r2SCAN gives trizirconium tetranitride (Cmcm) a magnetic moment per atom of 0.00 Bohr magnetons per atom. r2SCAN predicts that CuZr2As3O12 (R-3c) has a magnetic moment per atom of 0.00 Bohr magnetons per atom. r2SCAN predicts that Hf29MnN40 (C2/m) (remark: the magnetic order is undecided) has a magnetic moment per atom of 0.04 Bohr magnetons per atom. r2SCAN gives PdNb8Si2Sb4 (I-42m) a magnetic moment per atom of 0.00 Bohr magnetons per atom. r2SCAN+rVV10 predicts that W2YTlO8 (C2/c) has a magnetic moment per atom of 0.00 Bohr magnetons per atom. r2SCAN gives RhLi4H5 (I4/m) a magnetic moment per atom of 0.00 Bohr magnetons per atom. r2SCAN+rVV10 gives AlO(OH) (P21/m) a magnetic moment per atom of 0.00 Bohr magnetons per atom. r2SCAN gives RuTc2Ti3 (Cmmm) a magnetic moment per atom of 0.00 Bohr magnetons per atom. r2SCAN gives Ge5Sb2Te5 (P3m1) a magnetic moment per atom of 0.00 Bohr magnetons per atom. r2SCAN+U predicts that Mo3Tl2O12 (R-3) has a magnetic moment per atom of 0.00 Bohr magnetons per atom. r2SCAN+U+rVV10 gives (VO)2(SO4)2·H2O (P-1) a magnetic moment per atom of 0.12 Bohr magnetons per atom. r2SCAN+rVV10 predicts that PdKAs2 (P2/m) has a magnetic moment per atom of 0.00 Bohr magnetons per atom.